Simulation summary

A neutral P vacancy ($\mathrm{V_{P}}$) (site 6 of 8) in Al$_{5}$In$_{3}$P$_{8}$ (space group #160) (48-atom supercell) was studied in LDA (remark: doubtful), where its net spin magnetic moment per cell equals 0.500 μ_B and its highest spin moment of any atom equals 0.135 μ_B.

A substitutional S impurity at the Cl site ($\mathrm{S_{Cl}}$) in CdFrCl$_{3}$ (space group #194) (1/18 substitution) was studied in r2SCAN, where its net spin magnetic moment per cell equals 0.999 μ_B and its highest spin moment of any atom equals 0.536 μ_B.

A neutral Cu vacancy in a sheet of CuGeO3 (30-atom cell) was studied in r2SCAN+rVV10 (remark: not the ground state), where its net spin magnetic moment per cell equals 3 μ_B and its highest spin moment of any atom equals 0.655 μ_B.

Within TM, a neutral Mn vacancy ($\mathrm{V_{Mn}}$) (4-fold site) in Mn$_{3}$Cr$_{3}$O$_{8}$ (space group #12) (28-atom supercell) (remark: not the ground state) is found to have a net spin magnetic moment per cell of 39 μ_B and a highest spin moment of any atom of 4.378 μ_B.

Cd substituting for Cu in Sr2CuO2At (space group R-3m) (1 in 4) was studied in LDA (remark: doubtful: the moment doesn't fit the electron count, so bands are partly filled on this k-mesh), where its net spin magnetic moment per cell equals 0.852 μ_B and its highest spin moment of any atom equals 0.134 μ_B.

A substitutional As impurity at the Li site ($\mathrm{As_{Li}}$) in ferroelectric lithium niobate (1/8 substitution) was studied in r2SCAN+D3(BJ) (remark: doubtful: the moment doesn't fit the electron count, so bands are partly filled on this k-mesh), where its net spin magnetic moment per cell equals 0.741 μ_B and its highest spin moment of any atom equals 0.138 μ_B.

Fe substituting for Si in Ag2HgSiS3Se (space group Cm) (1 in 4) was studied in HLE16 (remark: doubtful: the moment doesn't fit the electron count, so bands are partly filled on this k-mesh), where its net spin magnetic moment per cell equals 5 μ_B and its highest spin moment of any atom equals 3.556 μ_B.

Within PBEsol, Cl substituting for S (next to 3 Cu and 1 Si) in Cu2SiS3 (space group Cm) (1 in 18) is found to have a net spin magnetic moment per cell of 0.999 μ_B and a highest spin moment of any atom of 0.180 μ_B.

Within r2SCAN-L, a substitutional N impurity at the O site ($\mathrm{N_{O}}$) (site 1 of 9) in AlGaO$_{3}$ (space group #8) (1/27 substitution) is found to have a net spin magnetic moment per cell of 1 μ_B and a highest spin moment of any atom of 0.580 μ_B.

A neutral Cs vacancy in CsLaSTe (space group R3m) (28-atom cell) was studied in vdW-DF-C09 (remark: doubtful), where its net spin magnetic moment per cell equals 0.143 μ_B and its highest spin moment of any atom equals 0.019 μ_B.

A substitutional Au impurity at the Zn site ($\mathrm{Au_{Zn}}$) in ilmenite-type zinc metatitanate (1/8 substitution) was studied in r2SCAN+D3(BJ)-ATM, where its net spin magnetic moment per cell equals 1 μ_B and its highest spin moment of any atom equals 0.494 μ_B.

A neutral Al vacancy (next to 1 N) in Al3NP2 (space group P63mc) (48-atom cell) was studied in r2SCAN (remark: doubtful: the moment doesn't fit the electron count, so bands are partly filled on this k-mesh), where its net spin magnetic moment per cell equals 0.772 μ_B and its highest spin moment of any atom equals 0.219 μ_B.

A substitutional Ga impurity at the Ti site ($\mathrm{Ga_{Ti}}$) in SnTiZrS$_{6}$ (space group #156) (1/4 substitution) was studied in HSE06+D3(BJ) (remark: doubtful), where its net spin magnetic moment per cell equals 0.500 μ_B and its highest spin moment of any atom equals 0.079 μ_B.

Mn substituting for Sn in Ag2ZnSnS4 (space group I-42m) (1 in 4) was studied in SOGGA, where its net spin magnetic moment per cell equals 3.001 μ_B and its highest spin moment of any atom equals 3.036 μ_B.

Within MGGAC, a substitutional Pt impurity at the B site ($\mathrm{Pt_{B}}$) in zinc-blende boron phosphide (space group #216) (1/27 substitution) (remark: doubtful) is found to have a net spin magnetic moment per cell of 0.175 μ_B and a highest spin moment of any atom of 0.054 μ_B.

A substitutional Se impurity at the N site ($\mathrm{Se_{N}}$) in silver tetracyanoborate (space group #215) (1/16 substitution) was studied in AM05, where its net spin magnetic moment per cell equals 1 μ_B and its highest spin moment of any atom equals 0.338 μ_B.